{"compound": "YAgSn", "space_group": "P6_3mc, hexagonal", "system": "r2SCAN lattice parameters and atomic positions", "method": "HSE06 + Boltzmann transport with a constant relaxation time", "remark": "the same calculation in r2SCAN missed its lab check on Hall coefficients for a constant mean free path; the mean Hall coefficient's sign depends on the scattering that is assumed; so anisotropic that a polycrystal's value can lie far from the mean", "ordinary weak-field Hall coefficient at 295 K (negative if electron-like) (field along a) [×10⁻¹⁰ m³/C]": 48.8, "ordinary weak-field Hall coefficient at 295 K (negative if electron-like) (field along c) [×10⁻¹⁰ m³/C]": 71.8, "ordinary weak-field Hall coefficient at 295 K (negative if electron-like) (averaged over directions) [×10⁻¹⁰ m³/C]": 56.5}
{"compound": "quicksilver (Hg)", "space_group": "Im-3m, cubic", "system": "r2SCAN lattice parameters and atomic positions", "method": "r²SCAN + Boltzmann transport with a constant mean free path", "remark": "this method missed its lab check; the lattice has imaginary phonons at 295 K in one or more functionals", "ordinary weak-field Hall coefficient at 295 K (negative if electron-like) [×10⁻¹⁰ m³/C]": -7.88}
{"compound": "LaNi2Ge2", "space_group": "I4/mmm, tetragonal", "system": "r2SCAN lattice parameters and atomic positions", "method": "LAK + Boltzmann transport with a constant relaxation time", "remark": "the same calculation in r2SCAN missed its lab check on Hall coefficients for a constant mean free path", "ordinary weak-field Hall coefficient at 295 K (negative if electron-like) (field along a) [×10⁻¹⁰ m³/C]": 2.34, "ordinary weak-field Hall coefficient at 295 K (negative if electron-like) (field along c) [×10⁻¹⁰ m³/C]": -1.20, "ordinary weak-field Hall coefficient at 295 K (negative if electron-like) (averaged over directions) [×10⁻¹⁰ m³/C]": 1.16}
{"compound": "La3Ni3Zn", "space_group": "Cmcm, orthorhombic", "system": "r2SCAN-relaxed structure, a < b < c", "method": "r²SCAN + spin-orbit coupling + Boltzmann transport with a constant mean free path", "remark": "the same calculation in r2SCAN missed its lab check; a component's sign depends on the scattering that is assumed", "ordinary weak-field Hall coefficient at 295 K (negative if electron-like) (field along a) [×10⁻¹⁰ m³/C]": -7.50, "ordinary weak-field Hall coefficient at 295 K (negative if electron-like) (field along b) [×10⁻¹⁰ m³/C]": 0.697, "ordinary weak-field Hall coefficient at 295 K (negative if electron-like) (field along c) [×10⁻¹⁰ m³/C]": -1.14, "ordinary weak-field Hall coefficient at 295 K (negative if electron-like) (averaged over directions) [×10⁻¹⁰ m³/C]": -2.65}
{"compound": "Pt5HgP", "space_group": "P4/mmm, tetragonal", "system": "r2SCAN lattice parameters and atomic positions", "method": "r²SCAN + spin-orbit coupling + Boltzmann transport with a constant relaxation time", "remark": "the same calculation in r2SCAN missed its lab check on Hall coefficients for a constant mean free path; a component's sign depends on the scattering that is assumed", "ordinary weak-field Hall coefficient at 295 K (negative if electron-like) (field along a) [×10⁻¹⁰ m³/C]": 2.14, "ordinary weak-field Hall coefficient at 295 K (negative if electron-like) (field along c) [×10⁻¹⁰ m³/C]": -1.23, "ordinary weak-field Hall coefficient at 295 K (negative if electron-like) (averaged over directions) [×10⁻¹⁰ m³/C]": 1.02}
{"compound": "Na2Au", "space_group": "I4/mcm, tetragonal", "system": "r2SCAN lattice parameters and atomic positions", "method": "r²SCAN + Boltzmann transport with a constant relaxation time", "remark": "this method missed its lab check on Hall coefficients for a constant mean free path; a component's sign depends on the scattering that is assumed; so anisotropic that a polycrystal's value can lie far from the mean", "ordinary weak-field Hall coefficient at 295 K (negative if electron-like) (field along a) [×10⁻¹⁰ m³/C]": -1.35, "ordinary weak-field Hall coefficient at 295 K (negative if electron-like) (field along c) [×10⁻¹⁰ m³/C]": 1.78, "ordinary weak-field Hall coefficient at 295 K (negative if electron-like) (averaged over directions) [×10⁻¹⁰ m³/C]": -0.310}
{"compound": "La3B2N4", "space_group": "Immm, orthorhombic", "system": "r2SCAN-relaxed structure, a < b < c", "method": "r²SCAN + Boltzmann transport with a constant mean free path", "remark": "this method missed its lab check; a component's sign depends on the scattering that is assumed; so anisotropic that a polycrystal's value can lie far from the mean", "ordinary weak-field Hall coefficient at 295 K (negative if electron-like) (field along a) [×10⁻¹⁰ m³/C]": -22.4, "ordinary weak-field Hall coefficient at 295 K (negative if electron-like) (field along b) [×10⁻¹⁰ m³/C]": 7.58, "ordinary weak-field Hall coefficient at 295 K (negative if electron-like) (field along c) [×10⁻¹⁰ m³/C]": 3.98, "ordinary weak-field Hall coefficient at 295 K (negative if electron-like) (averaged over directions) [×10⁻¹⁰ m³/C]": -3.61}
{"compound": "monoclinic cobalt monogermanide", "system": "relaxed using the r2SCAN functional, b the shortest axis and a the longest", "method": "r²SCAN + Boltzmann transport with a constant mean free path", "remark": "this method missed its lab check; so anisotropic that a polycrystal's value can lie far from the mean", "ordinary weak-field Hall coefficient at 295 K (negative if electron-like) (averaged over directions) [×10⁻¹⁰ m³/C]": 0.546}
{"compound": "Mg3In", "space_group": "P6_3/mmc, hexagonal", "system": "r2SCAN lattice parameters and atomic positions", "method": "r²SCAN + spin-orbit coupling + Boltzmann transport with a constant relaxation time", "remark": "the same calculation in r2SCAN missed its lab check on Hall coefficients for a constant mean free path; the mean Hall coefficient's sign depends on the scattering that is assumed", "ordinary weak-field Hall coefficient at 295 K (negative if electron-like) (field along a) [×10⁻¹⁰ m³/C]": 0.034, "ordinary weak-field Hall coefficient at 295 K (negative if electron-like) (field along c) [×10⁻¹⁰ m³/C]": -0.351, "ordinary weak-field Hall coefficient at 295 K (negative if electron-like) (averaged over directions) [×10⁻¹⁰ m³/C]": -0.094}
{"compound": "L12 PdCu3", "space_group": "Pm-3m, cubic", "method": "RPBE + Boltzmann transport with electron-phonon scattering", "remark": "the same calculation in r2SCAN missed its lab check on Hall coefficients for a constant mean free path", "ordinary weak-field Hall coefficient at 295 K (negative if electron-like) [×10⁻¹⁰ m³/C]": -0.822, "phonon-limited Hall mobility at 295 K [cm²/(V s)]": 25}
{"compound": "D011 Al3Ni", "system": "at the r2SCAN equilibrium geometry, lattice constants ordered c < a < b", "method": "LAK + Boltzmann transport with a constant mean free path", "remark": "the same calculation in r2SCAN missed its lab check; a component's sign depends on the scattering that is assumed", "ordinary weak-field Hall coefficient at 295 K (negative if electron-like) (field along a) [×10⁻¹⁰ m³/C]": 6.99, "ordinary weak-field Hall coefficient at 295 K (negative if electron-like) (field along b) [×10⁻¹⁰ m³/C]": 1.95, "ordinary weak-field Hall coefficient at 295 K (negative if electron-like) (field along c) [×10⁻¹⁰ m³/C]": 3.27, "ordinary weak-field Hall coefficient at 295 K (negative if electron-like) (averaged over directions) [×10⁻¹⁰ m³/C]": 4.07}
{"compound": "Zr2Ni12P7", "space_group": "P-6, hexagonal", "system": "r2SCAN lattice parameters and atomic positions", "method": "PBEsol + Boltzmann transport with a constant mean free path", "remark": "the same calculation in r2SCAN missed its lab check; the mean Hall coefficient's sign depends on the scattering that is assumed; so anisotropic that a polycrystal's value can lie far from the mean", "ordinary weak-field Hall coefficient at 295 K (negative if electron-like) (field along a) [×10⁻¹⁰ m³/C]": 5.08, "ordinary weak-field Hall coefficient at 295 K (negative if electron-like) (field along c) [×10⁻¹⁰ m³/C]": -5.96, "ordinary weak-field Hall coefficient at 295 K (negative if electron-like) (averaged over directions) [×10⁻¹⁰ m³/C]": 1.40}
{"compound": "SrCd2Ga2", "space_group": "I4/mmm", "system": "r2SCAN structure", "method": "PBEsol + Boltzmann transport with a constant relaxation time", "remark": "the same calculation in r2SCAN missed its lab check on Hall coefficients for a constant mean free path", "ordinary weak-field Hall coefficient at 295 K (negative if electron-like) (field along a) [×10⁻¹⁰ m³/C]": 1.57, "ordinary weak-field Hall coefficient at 295 K (negative if electron-like) (field along c) [×10⁻¹⁰ m³/C]": 0.327, "ordinary weak-field Hall coefficient at 295 K (negative if electron-like) (averaged over directions) [×10⁻¹⁰ m³/C]": 1.16}
{"compound": "titanium diantimonide (TiSb2)", "space_group": "I4/mcm, tetragonal", "system": "r2SCAN lattice parameters and atomic positions", "method": "PBEsol + Boltzmann transport with a constant relaxation time", "remark": "the same calculation in r2SCAN missed its lab check on Hall coefficients for a constant mean free path", "ordinary weak-field Hall coefficient at 295 K (negative if electron-like) (field along a) [×10⁻¹⁰ m³/C]": -52.6, "ordinary weak-field Hall coefficient at 295 K (negative if electron-like) (field along c) [×10⁻¹⁰ m³/C]": 40.8, "ordinary weak-field Hall coefficient at 295 K (negative if electron-like) (averaged over directions) [×10⁻¹⁰ m³/C]": -21.5}
{"compound": "D023 Al3Zr", "space_group": "I4/mmm", "system": "r2SCAN structure", "method": "r²SCAN + Boltzmann transport with a constant relaxation time", "remark": "this method missed its lab check on Hall coefficients for a constant mean free path; a component's sign depends on the scattering that is assumed", "ordinary weak-field Hall coefficient at 295 K (negative if electron-like) (field along a) [×10⁻¹⁰ m³/C]": -5.10, "ordinary weak-field Hall coefficient at 295 K (negative if electron-like) (field along c) [×10⁻¹⁰ m³/C]": -0.938, "ordinary weak-field Hall coefficient at 295 K (negative if electron-like) (averaged over directions) [×10⁻¹⁰ m³/C]": -3.71}
{"compound": "η-phase (Nb3Ni2Si)", "system": "r2SCAN lattice parameters and atomic positions", "method": "r²SCAN + spin-orbit coupling + Boltzmann transport with a constant relaxation time", "remark": "the same calculation in r2SCAN missed its lab check on Hall coefficients for a constant mean free path; may not be converged", "ordinary weak-field Hall coefficient at 295 K (negative if electron-like) [×10⁻¹⁰ m³/C]": -1.62}
{"compound": "Hg3Tl", "space_group": "Pm-3m, cubic", "system": "r2SCAN lattice parameters and atomic positions", "method": "r²SCAN + Boltzmann transport with a constant mean free path", "remark": "this method missed its lab check", "ordinary weak-field Hall coefficient at 295 K (negative if electron-like) [×10⁻¹⁰ m³/C]": -6.17}
{"compound": "NiGa5", "space_group": "I4/mcm", "system": "r2SCAN structure", "method": "r²SCAN + spin-orbit coupling + Boltzmann transport with a constant mean free path", "remark": "the same calculation in r2SCAN missed its lab check; the mean Hall coefficient's sign depends on the scattering that is assumed; so anisotropic that a polycrystal's value can lie far from the mean", "ordinary weak-field Hall coefficient at 295 K (negative if electron-like) (field along a) [×10⁻¹⁰ m³/C]": 0.503, "ordinary weak-field Hall coefficient at 295 K (negative if electron-like) (field along c) [×10⁻¹⁰ m³/C]": -4.89, "ordinary weak-field Hall coefficient at 295 K (negative if electron-like) (averaged over directions) [×10⁻¹⁰ m³/C]": -1.29}
{"compound": "CaIr2B2", "space_group": "Fddd", "system": "r2SCAN structure, axes a < b < c", "method": "r²SCAN + spin-orbit coupling + Boltzmann transport with a constant mean free path", "remark": "the same calculation in r2SCAN missed its lab check; the mean Hall coefficient's sign depends on the scattering that is assumed; so anisotropic that a polycrystal's value can lie far from the mean", "ordinary weak-field Hall coefficient at 295 K (negative if electron-like) (field along a) [×10⁻¹⁰ m³/C]": 20.0, "ordinary weak-field Hall coefficient at 295 K (negative if electron-like) (field along b) [×10⁻¹⁰ m³/C]": 10.8, "ordinary weak-field Hall coefficient at 295 K (negative if electron-like) (field along c) [×10⁻¹⁰ m³/C]": -10.5, "ordinary weak-field Hall coefficient at 295 K (negative if electron-like) (averaged over directions) [×10⁻¹⁰ m³/C]": 6.75}
{"compound": "Rb2LaNb2O7", "space_group": "Cmcm, orthorhombic", "system": "crystal structure from r²SCAN, lattice constants ordered c < b < a", "method": "HSE06 + Boltzmann transport with a constant relaxation time", "remark": "the same calculation in r2SCAN missed its lab check on Hall coefficients for a constant mean free path; the mean Hall coefficient's sign depends on the scattering that is assumed; may not be converged; so anisotropic that a polycrystal's value can lie far from the mean; numerically unsure, as it hardly conducts in one direction", "ordinary weak-field Hall coefficient at 295 K (negative if electron-like) (field along a) [×10⁻¹⁰ m³/C]": -11.3, "ordinary weak-field Hall coefficient at 295 K (negative if electron-like) (field along b) [×10⁻¹⁰ m³/C]": 5.88, "ordinary weak-field Hall coefficient at 295 K (negative if electron-like) (field along c) [×10⁻¹⁰ m³/C]": 3.22, "ordinary weak-field Hall coefficient at 295 K (negative if electron-like) (averaged over directions) [×10⁻¹⁰ m³/C]": -0.727}
{"compound": "SrPtIn4", "space_group": "Cmcm", "system": "r2SCAN structure, axes a < c < b", "method": "HSE06 + Boltzmann transport with a constant relaxation time", "remark": "the same calculation in r2SCAN missed its lab check on Hall coefficients for a constant mean free path; a component's sign depends on the scattering that is assumed", "ordinary weak-field Hall coefficient at 295 K (negative if electron-like) (field along a) [×10⁻¹⁰ m³/C]": 0.989, "ordinary weak-field Hall coefficient at 295 K (negative if electron-like) (field along b) [×10⁻¹⁰ m³/C]": 0.138, "ordinary weak-field Hall coefficient at 295 K (negative if electron-like) (field along c) [×10⁻¹⁰ m³/C]": 2.85, "ordinary weak-field Hall coefficient at 295 K (negative if electron-like) (averaged over directions) [×10⁻¹⁰ m³/C]": 1.33}
{"compound": "Sc5Pd4Si6", "space_group": "Immm, orthorhombic", "system": "r2SCAN-relaxed structure, a < b < c", "method": "PBEsol + Boltzmann transport with a constant mean free path", "remark": "the same calculation in r2SCAN missed its lab check; so anisotropic that a polycrystal's value can lie far from the mean", "ordinary weak-field Hall coefficient at 295 K (negative if electron-like) (field along a) [×10⁻¹⁰ m³/C]": -8.27, "ordinary weak-field Hall coefficient at 295 K (negative if electron-like) (field along b) [×10⁻¹⁰ m³/C]": 4.54, "ordinary weak-field Hall coefficient at 295 K (negative if electron-like) (field along c) [×10⁻¹⁰ m³/C]": 14.7, "ordinary weak-field Hall coefficient at 295 K (negative if electron-like) (averaged over directions) [×10⁻¹⁰ m³/C]": 3.64}
{"compound": "Sc2Ir5SiB2", "space_group": "P4/mbm, tetragonal", "system": "r2SCAN lattice parameters and atomic positions", "method": "r²SCAN + spin-orbit coupling + Boltzmann transport with a constant relaxation time", "remark": "the same calculation in r2SCAN missed its lab check on Hall coefficients for a constant mean free path; so anisotropic that a polycrystal's value can lie far from the mean", "ordinary weak-field Hall coefficient at 295 K (negative if electron-like) (field along a) [×10⁻¹⁰ m³/C]": -2.40, "ordinary weak-field Hall coefficient at 295 K (negative if electron-like) (field along c) [×10⁻¹⁰ m³/C]": -33.3, "ordinary weak-field Hall coefficient at 295 K (negative if electron-like) (averaged over directions) [×10⁻¹⁰ m³/C]": -12.7}
{"compound": "B1 scandium monoantimonide", "method": "r²SCAN + Boltzmann transport with electron-phonon scattering", "remark": "this method missed its lab check on Hall coefficients for a constant mean free path; without dispersion, so weakly bound layers or chains may lie too far apart", "ordinary weak-field Hall coefficient at 295 K (negative if electron-like) [×10⁻¹⁰ m³/C]": 4.17, "phonon-limited Hall mobility at 295 K [cm²/(V s)]": 25}
{"compound": "YCo2Si2", "space_group": "I4/mmm", "system": "r2SCAN structure", "method": "PBEsol + Boltzmann transport with a constant mean free path", "remark": "the same calculation in r2SCAN missed its lab check; a component's sign depends on the scattering that is assumed", "ordinary weak-field Hall coefficient at 295 K (negative if electron-like) (field along a) [×10⁻¹⁰ m³/C]": 2.89, "ordinary weak-field Hall coefficient at 295 K (negative if electron-like) (field along c) [×10⁻¹⁰ m³/C]": -2.57, "ordinary weak-field Hall coefficient at 295 K (negative if electron-like) (averaged over directions) [×10⁻¹⁰ m³/C]": 1.07}
{"compound": "D022 niobium trialuminide", "system": "r2SCAN lattice parameters and atomic positions", "method": "r²SCAN + spin-orbit coupling + Boltzmann transport with a constant mean free path", "remark": "the same calculation in r2SCAN missed its lab check; the mean Hall coefficient's sign depends on the scattering that is assumed", "ordinary weak-field Hall coefficient at 295 K (negative if electron-like) (field along a) [×10⁻¹⁰ m³/C]": -6.17, "ordinary weak-field Hall coefficient at 295 K (negative if electron-like) (field along c) [×10⁻¹⁰ m³/C]": 84.6, "ordinary weak-field Hall coefficient at 295 K (negative if electron-like) (averaged over directions) [×10⁻¹⁰ m³/C]": 24.1}
{"compound": "L21 ScAg2In", "system": "r2SCAN lattice parameters and atomic positions", "method": "PBEsol + Boltzmann transport with a constant relaxation time", "remark": "the same calculation in r2SCAN missed its lab check on Hall coefficients for a constant mean free path; the mean Hall coefficient's sign depends on the scattering that is assumed", "ordinary weak-field Hall coefficient at 295 K (negative if electron-like) [×10⁻¹⁰ m³/C]": -0.086}
{"compound": "Ba5Al5Sn", "space_group": "P-6m2", "system": "r2SCAN structure", "method": "r²SCAN + Boltzmann transport with a constant mean free path", "remark": "this method missed its lab check", "ordinary weak-field Hall coefficient at 295 K (negative if electron-like) (field along a) [×10⁻¹⁰ m³/C]": 12.3, "ordinary weak-field Hall coefficient at 295 K (negative if electron-like) (field along c) [×10⁻¹⁰ m³/C]": -3.55, "ordinary weak-field Hall coefficient at 295 K (negative if electron-like) (averaged over directions) [×10⁻¹⁰ m³/C]": 7.00}
{"compound": "MnP-type rhodium monogermanide", "system": "cell setting with b < a < c", "method": "r²SCAN + Boltzmann transport with electron-phonon scattering", "remark": "this method missed its lab check on Hall coefficients for a constant mean free path; so anisotropic that a polycrystal's value can lie far from the mean", "ordinary weak-field Hall coefficient at 295 K (negative if electron-like) (field along a) [×10⁻¹⁰ m³/C]": 4.21, "ordinary weak-field Hall coefficient at 295 K (negative if electron-like) (field along b) [×10⁻¹⁰ m³/C]": 2.55, "ordinary weak-field Hall coefficient at 295 K (negative if electron-like) (field along c) [×10⁻¹⁰ m³/C]": 4.80, "ordinary weak-field Hall coefficient at 295 K (negative if electron-like) (averaged over directions) [×10⁻¹⁰ m³/C]": 3.85, "phonon-limited Hall mobility at 295 K (from the means over directions) [cm²/(V s)]": 9.0}
{"compound": "CaPd2P2", "space_group": "I4/mmm, tetragonal", "system": "r2SCAN lattice parameters and atomic positions", "method": "HSE06 + Boltzmann transport with a constant relaxation time", "remark": "the same calculation in r2SCAN missed its lab check on Hall coefficients for a constant mean free path; the mean Hall coefficient's sign depends on the scattering that is assumed", "ordinary weak-field Hall coefficient at 295 K (negative if electron-like) (field along a) [×10⁻¹⁰ m³/C]": -0.736, "ordinary weak-field Hall coefficient at 295 K (negative if electron-like) (field along c) [×10⁻¹⁰ m³/C]": 0.535, "ordinary weak-field Hall coefficient at 295 K (negative if electron-like) (averaged over directions) [×10⁻¹⁰ m³/C]": -0.313}
{"compound": "Sr2Rh", "space_group": "Fm-3m, cubic", "system": "r2SCAN lattice parameters and atomic positions", "method": "r²SCAN + Boltzmann transport with a constant mean free path", "remark": "this method missed its lab check; the lattice has imaginary phonons at 295 K in one or more functionals", "ordinary weak-field Hall coefficient at 295 K (negative if electron-like) [×10⁻¹⁰ m³/C]": -1.04}
{"compound": "NaAu2", "space_group": "Fd-3m, cubic", "system": "r2SCAN lattice parameters and atomic positions", "method": "r²SCAN + Boltzmann transport with a constant relaxation time", "remark": "this method missed its lab check on Hall coefficients for a constant mean free path", "ordinary weak-field Hall coefficient at 295 K (negative if electron-like) [×10⁻¹⁰ m³/C]": -0.707}